DFT results

According to PET-MAD-S 1.6 (machine-learned potential), N$_{5}$Ti$_{8}$ (P-4m2) ((100) in-plane biaxial strain of +1.5%) has an energy relative to the unstrained structure of 6.699 meV atom⁻¹ and an average in-plane stress (tensile positive) of 6.026 GPa. At the PET-MAD-S 1.6+D3(BJ) (machine-learned potential) level, MoSSe (P-3m1) ((0001) in-plane biaxial strain of +3.6%) shows an energy relative to the unstrained structure of 31.15 meV atom⁻¹ and an average in-plane stress (tensile positive) of 6.894 GPa.